First-principles data

Ba3Cd2Sb2Te2 (space group R-3m) by r2SCAN+rVV10 → energy above competing phases 5 meV/atom
AsFe2NY (space group Cmcm) by r2SCAN → energy above competing phases 27 meV/atom, states at Fermi level 0.27 per eV per atom
Cl6O2S2 (space group P2/c) by r2SCAN+D4 → energy above competing phases 16 meV/atom
SrCuO2 (space group Cmcm) by r2SCAN → energy above competing phases -10 meV/atom, cohesive energy 4.78 eV/atom
B2Mn2NiO6 (space group P21212) by r2SCAN+U → energy above competing phases 28 meV/atom
MnNiBe2 (space group P4/mmm) by r2SCAN+rVV10 → energy above competing phases 46 meV/atom, states at Fermi level 0.35 per eV per atom
CoLaO4Sr (space group C2/m) by r2SCAN+U → energy above competing phases -18 meV/atom
Ni2O4Pt (space group Cmmm) by r2SCAN+U → energy above competing phases 28 meV/atom
AsPdRh (space group Pnma) by r2SCAN → energy above competing phases -33 meV/atom, states at Fermi level 0.19 per eV per atom
LuOs2 (space group Fd-3m) by r2SCAN → energy above competing phases 60 meV/atom
Al5Cr3Mn4O16 (space group P2) by r2SCAN+U → energy above competing phases -1 meV/atom
S6ScTlZr (space group C2/m) by r2SCAN+rVV10 → energy above competing phases 26 meV/atom